DFT results

- Hf5Pd (No. 123): HSE06 bulk modulus 116 GPa